Simulation summary

the aqueous cleavage of the Si-Ge bond of SiH2(GeH3)-GeH3 (a cluster model of SiGe) by water, 2 further explicit waters, in pure water, direct path with no adduct
functional: ωB97M-V/SMD//B3LYP-D4
remark: this method missed its lab check; in ωB97M-V/SMD it lies below a neighboring minimum, so is no barrier from that side
Gibbs free energy of TS2 (2 H transfers) relative to the separated reactants at 25 °C: 104.0 kJ/mol

H-terminated Ge(110), reaction Si2H6(g) + H* → Si2H5* + H2(g) (exchange with a surface group; the molecule's Si atom gives one of its own H atoms to the leaving group, and takes the surface's) at a surface Ge atom, surface supercell of 1.36 nm²
functional: transition-state theory on HSE06-D3(BJ)//r²SCAN+rVV10
remark: not checked against measurements
log rate (base 10, s⁻¹ per free site) with the gas at 1 Torr as the initial state, at 300 °C: -12.0
log rate (base 10, s⁻¹ per free site) with the gas at 1 Torr as the initial state, at 400 °C: -9.6
log rate (base 10, s⁻¹ per free site) with the gas at 1 Torr as the initial state, at 500 °C: -7.8
lg(k/s⁻¹), adsorbed state → TS, at 300 °C: -4.8
lg(k/s⁻¹), adsorbed state → TS, at 400 °C: -2.1
lg(k/s⁻¹), adsorbed state → TS, at 500 °C: -0.1

gaseous CoCp(CO)(NMe3), name: carbonyl(cyclopentadienyl)(trimethylamine)cobalt
functional: ωB97M-V without VV10//ωB97X-D3(BJ)
remark: a ground state's spin is unsure
μ: 4.52 D

fluorine-terminated anatase TiO₂(101) (5.2 terminal F/nm², 5.2 bridging F/nm²), surface Ti atom (bonded to 2 F and 4 O, and to O of the adsorbate; 1.5 Å below the adsorbate-free surface's top heavy atom) beside intact adsorbed acetic acid, surface coverage 0.86 nm⁻²
functional: HSE06 ΔSCF on r²SCAN+rVV10 geometries
remark: its lab check passed, but had no case like this; its calibration, in a metal, may not carry over; functionals disagree widely; less sure for a transition metal in a compound
BE(Ti 2p3/2) relative to E_vac of the surface prior to adsorption (single-line experimental calibration): 466.39 eV

La interstitial in a-Ta₄N₅, initial guess: largest voids, structure relaxed, mean across sites
functional: RPBE on r²SCAN geometries
remark: the same calculation in r2SCAN missed its lab check; a learned potential made the glass; other atoms move most in some hops; an estimate, as the glass settled further at some sites; single hops understate the barrier to diffusion
saddle-point solution energy of the lowest-barrier hop vs. bulk La: 1.39 eV

amorphous In-Ga-Zn oxide (In:Ga:Zn = 3:2:1), Ga atom (bonded to 5 O; 3.83 Å from the defect) at interstitial H (charge +1; as a hydroxyl; nearest metals Ga at 2.2 Å, Ga at 2.4 Å, Zn at 2.5 Å, In at 3.0 Å and In at 3.0 Å)
functional: HSE06 on r²SCAN geometries
remark: such values missed their lab check; a learned potential made the glass
⁷¹Ga C_Q: -10.9 MHz

Ti(OiPr)4 adsorbed on bare GaN(10-10), molecular adsorption, coverage 0.55 nm⁻²
functional: rev-vdW-DF2//r²SCAN+rVV10
remark: not checked against measurements
electronic adsorption energy ΔE_ads, exothermic negative: -3.65 eV

Si0.5Ge0.5(100)-(2×1), with one Cl on each dimer atom, recoil ejection of SiCl from the surface, kick 25° from the outward normal at a random open azimuth to the group SiCl as a whole, which has 3 Si-Ge bonds to the surface and whose Si lies 2.03 Å below the highest atom, 1.22 nm² cell at 0 K
functional: r2SCAN meta-GGA
average Si-Ge bond length to the surface before the kick: 2.41 angstrom
length of the group's internal Si-Cl bond before the kick: 2.04 angstrom
net Bader (AIM) charge on the group in the pre-recoil state: 0.29 e

GaAlAs2 (P-4m2) with Mg on 3.12% of the Ga sites (3.4×10²⁰ cm⁻³), ordered alloy, periodic array of neutral dopants, at the undoped r2SCAN lattice, no spin-orbit coupling
functional: LAK on r²SCAN geometries
remark: not checked against measurements
doping-induced shift of the lowest level of the split conduction band edge: 0.018 eV
CB-edge spectral weight in the lowest split level: 50 %
doping-induced shift of the second-lowest level of the split conduction band edge: 0.060 eV
CB-edge spectral weight in the 2nd-lowest split level: 41 %

a-In-Zn-O (cation ratio In:Zn = 1:1), In atom (bonded to 6 O; 3.86 Å from the defect) at an O vacancy (charge 0; the missing O was bonded to 3 In and 1 Zn; nearest metals Zn at 1.6 Å, In at 2.0 Å, In at 2.0 Å, In at 2.9 Å and In at 3.1 Å)
functional: r2SCAN meta-GGA
remark: such values missed their lab check, which had only other elements; a learned potential made the glass
quadrupole coupling constant C_Q of ¹¹⁵In: 230 MHz
quadrupole asymmetry parameter η: 0.24

corundum (Al₂O₃), V_O–N_O center, net magnetization 1 μB (q = +2), 0 μB (q = +1), metastable geometry for q = +1
functional: r2SCAN meta-GGA
mass-weighted atomic displacement between the relaxed +2 and +1 charge states: 1.59 amu^½ Å
max. atomic displacement, +2/+1: 0.15 angstrom

amorphous indium gallium zinc oxide with an atomic ratio of In:Ga:Zn = 1:2:1, Ga atom (bonded to 4 O at 1.81 to 1.89 Å), defect-free, melt-quenched sample 6
functional: HSE06 on r²SCAN geometries
remark: such values missed their lab check; a learned potential made the glass
⁷¹Ga C_Q: 14.9 MHz

one Nb atom filling a single Ni vacancy 3.3 Å beneath the Ni/Si-terminated (010) facet of NiSi, c > a > b cell setting
functional: rev-vdW-DF2
remark: this method missed its lab check on pure metals
incorporation energy of Nb in place of Ni with respect to crystalline Nb and ferromagnetic crystalline Ni: 1.80 eV
E_seg (vs. equivalent site 5.0 Å deep, negative when this site is preferred): -0.17 eV

ZnInGaO4 (space group R3m), Be on Ga's site, ordered model, charge -1, no free-carrier scattering, 1e20 defects/cm³
functional: HSE06 (partly with r²SCAN force constants) + T-matrix and Boltzmann transport
remark: the same calculation in r2SCAN missed its lab check on dopants that give free carriers; the real, disordered material conducts heat much less well
mode-averaged phonon scattering rate at 1.5 THz due solely to defect-induced mass disorder: 0.34 ns⁻¹
mode-averaged phonon scattering rate at 4 THz due solely to defect-induced mass disorder: 3.6 ns⁻¹

Ru (space group P63/mmc), randomly placed In atoms on Ru sites, 3.1 per 100 lattice sites
functional: DFT (PBEsol)
root-mean-square displacement of atoms from their ideal lattice positions: 0.05 angstrom
largest eigenvalue of the strain tensor relative to the volume-matched perfect crystal, in any cell, accurate to within 2 points: 0.3 %

amorphous indium gallium zinc oxide with an atomic ratio of In:Ga:Zn = 1:4:1, O atom (bonded to 1 In and 2 Ga; 3.38 Å from the defect) at an O vacancy (charge 0; the missing O was bonded to 2 Ga and 1 Zn; nearest metals Ga at 1.6 Å, Zn at 1.7 Å, Ga at 2.2 Å, Ga at 2.6 Å and In at 3.3 Å)
functional: r2SCAN meta-GGA
remark: such values missed their lab check; a learned potential made the glass
¹⁷O quadrupole coupling constant (C_Q): 4.90 MHz
quadrupole asymmetry parameter η: 0.36

Ruddlesden-Popper phase Ca₄Hf₃O₁₀, film with 0% equibiaxial strain in the (001) plane, P21/c symmetry, Ruddlesden-Popper prototype cell axes, a ≤ b
functional: DFT-LDA
remark: the same calculation in PBEsol on the r2SCAN+rVV10 structure missed its lab check; the Ruddlesden-Popper cell can't hold tilts that may lower it
high-frequency dielectric constant along a: 4.30
optical dielectric constant along the b axis: 4.30
optical-frequency dielectric constant for E ∥ c: 4.23

low-cristobalite SiO₂(101) (single-silanol coverage: 4.9 nm⁻²), loss peak (mostly the O-H stretch of hydrogen-bonded OH bonded to Si; the higher in wavenumber of 2 such) in the infrared difference spectrum (after less before, reacting groups only, field normal to the surface, 20 cm-1 line width) of the step Zr-O-H* + HfCl4 → Zr-O-HfCl3* + HCl (earlier: ZrCl4 binds at O-H and loses Cl as HCl, then H2O replaces the grafted group's Cl with OH, releasing HCl (three times)), simulation cell of 1.6 nm²
functional: r²SCAN+rVV10
remark: not checked against measurements; the product may have lower forms
IR intensity loss per cell (equivalent single line of the same peak height): 350 km/mol

CH₃C(CH₂)NH₂(ads) → CH₃C(CH)NH₂(ads) + H(ads) on CoSi₂(110) with mixed Co/Si termination
functional: RPBE//rev-vdW-DF2
remark: not checked against measurements
reaction energy with each species adsorbed separately: 0.27 eV

thermal ALD of RuAl on Al/Ru-terminated RuAl(110) from Ru(EtCp)2, then AlH3(N(CH3)3), doses: 10 Pa for 2 s then 100 Pa for 10 s, with 5 s purges
functional: a mean-field microkinetic model on optB88-vdW//rev-vdW-DF2 (worse than guessing on published processes)
remark: this model missed its lab check; the model has no sink for the precursor's carbon, so any that stays limits growth; the cycles deposit an excess of the co-reactant's metal, with solid AlN favoured; the co-reactant alone keeps depositing its own metal
net growth per cycle (GPC) of Al at 200 °C: 1.3e+07 atoms/nm²
net growth per cycle (GPC) of Ru at 200 °C: 0.00 atoms/nm²

rhombohedral Bi₂Se₃ (space group R3̄m), Ti_Bi
functional: DD-RSH-CAM
remark: this method missed its lab check on levels
ZPL energy for electron capture by the +1 charge state: 0.48 eV
relaxation energy for electron capture in charge state +1: 0.32 eV
average phonon energy ⟨ħω⟩ for electron trapping at a defect of charge +1: 21 meV
Huang–Rhys factor (lower bound) for electron capture in the +1 charge state: 14.8
classical electron capture barrier ΔEb (initial charge +1): 0.02 eV

reaction Ir(EtCp)(cod)* → Ir(cod)* + (EtCp)* on Ir(111) precovered with 3.7 CO per nm², 1.61 nm² cell, cod: 1,5-cyclooctadiene
functional: harmonic transition-state theory on rev-vdW-DF2
remark: this method missed its lab check on clean surfaces' barriers; the barrier may be too high, as the path starts above the reactants' lowest state; DFT didn't follow the whole path; may be too fast, as any rise to the separated fragments isn't counted
log10(kf/s⁻¹) at 200 °C: 0.7
log10(kf/s⁻¹) at 300 °C: 2.9
log10(kf/s⁻¹) at 400 °C: 4.4

cubic Al₂Sc (space group Fd3̄m), isolated 2.84 nm thick (111) slab, 25-atomic-layer slab, Al-terminated on both sides, unrelaxed spacing of 1.64 Å to the subsurface Sc layer
functional: RPBE on rescaled r²SCAN geometries
density of states at the Fermi level: 0.569 states/(eV atom)

regular Ge-Ge bond with an added O atom near the GeO₂/Ge(001) interface, located in Ge, interface 1 at a distance of 1.1 Å
functional: r2SCAN meta-GGA
remark: one site in one model; not checked against measurements
dissociation energy for release of a free O atom, defect charge q = 0 in both initial and final states: 5.32 eV
binding energy relative to an isolated O atom with the Fermi level at the Ge valence band maximum (positive = bound): 5.32 eV
O detachment energy to a free atom (electron chemical potential at Ge midgap, positive if bound): 5.32 eV
O detachment energy to a free atom (electron chemical potential at the Ge conduction band bottom, positive if bound): 5.32 eV

monoclinic HfO₂(1̄11) hydroxylated to 2.3 bridged and 2.3 terminal OH groups/nm², C atom (in C9H17N2Zr; bonded to 3 H and N; one of 4 alike) of the adsorbed product of the step O-H* + ZrCp(NMe2)3 → O-Zr(C5H5)(NMe2)2* + HNMe2, surface coverage 0.76 nm⁻²
functional: r²SCAN on r²SCAN+rVV10 geometries
remark: the product may have lower forms
atoms-in-molecules (AIM) charge on C in the ground state: 0.32 e
atoms-in-molecules (AIM) charge on C with the core vacancy present and its charge counted: -0.79 e
Bader electron gain ΔN of the adsorbate in response to core ionization (overestimates the transferred charge): 0.15
difference between the highest and lowest initial-state C 1s shifts of like atoms: 0.14 eV

the second transition state in the aqueous cleavage of the Si-N bond of Si(OH)3-N(CH3)SiH3 (a cluster model of SiCN) by H3PO4, 3 further explicit waters, etchant at 1 mol/L, associative path; at this point: Si-N breaks
functional: B3LYP-D4/C-PCM
remark: a structure keeps a stray imaginary mode
Si–N distance to the leaving group: 2.437 angstrom
magnitude of the imaginary frequency ν‡: 134 cm-1

orthorhombic Si₂Zr (space group Cmcm), vacancy-mediated Ge diffusion, replacing Si, paired with a vacancy on the Si sublattice, axis lengths c < a < b, element-rich limits from the pure elements or spontaneous vacancy formation, ignoring other compounds
functional: PBEsol on r²SCAN geometries
remark: the same calculation in r2SCAN missed its lab check; diffusion in real samples may be far faster
Zr-rich activation energy for diffusion via equilibrium vacancies: 1.12 eV
Si-rich activation energy for diffusion via equilibrium vacancies: 2.26 eV

a-In-Zn-O (cation ratio In:Zn = 1:2), Zn atom (bonded to 4 O; 3.11 Å from the defect) at interstitial H (charge -1; as H on metal; nearest metals Zn at 1.6 Å, In at 2.2 Å, Zn at 2.4 Å, In at 3.1 Å and Zn at 3.1 Å)
functional: HSE06 on r²SCAN geometries
remark: such values missed their lab check; a learned potential made the glass; usually not the lowest form at this charge
⁶⁷Zn quadrupole coupling C_Q (eQV_zz/h): 25.7 MHz

cluster of 4 Sb atoms on the bare GaAs(110) surface, most favorable adsorption geometry found, cluster unreacted with the surface
functional: DFT (PBEsol)
remark: the same calculation in r2SCAN+rVV10 missed its lab check
average adatom–adatom binding energy per atom of the cluster, isolated-adatom reference (positive = attractive): 0.85 eV
detachment energy of one atom to an isolated adatom: 1.74 eV
binding energy per atom relative to free atoms (positive = bound): 3.07 eV
splitting energy into 2-atom + 2-atom adsorbed clusters: 1.67 eV

bulk PbF2 (space group Fm-3m), etch reaction PbF2(s) + CO(g) → PbF2(CO)(g)
functional: RPBE//r²SCAN+rVV10
remark: only r2SCAN+rVV10 has a lab check's verdict
total reaction energy per atom removed: 1.35 eV

reaction 7 Al(C2H5)3(g) + ZrCl4(g) → ZrAl3(s) + 4 Al(C2H5)2Cl(g) + 13 C2H4(g) + 13/2 H2(g)
functional: optB88-vdW//rev-vdW-DF2
remark: this method missed its lab check, putting depositions too far uphill
ZPE-uncorrected reaction energy (electronic energies only): 10.52 eV
thermodynamic driving force as ΔG of reaction at 200 °C, each gas at 1 bar: -0.66 eV
thermodynamic driving force as ΔG of reaction at 300 °C, each gas at 1 bar: -2.62 eV
thermodynamic driving force as ΔG of reaction at 400 °C, each gas at 1 bar: -4.56 eV

hydroxylated m-ZrO₂(1̄11) slab with 4.5 bridge-bonded OH per nm² of surface, F atom (bonded to W; one of 3 alike) of intact adsorbed WF6, surface coverage 0.75 nm⁻²
functional: HSE06 ΔSCF on r²SCAN+rVV10 geometries
remark: not checked against measurements; a bond of the surface opens; less sure, as electrons probably drifted into a level that the hole pulls down
F 1s BE shift (reference: F attached to W in WF₆ vapor): -3.51 eV